DFT results

* HgMn2Zn2STe4 [P1]: r²SCAN E_form -0.56 eV/atom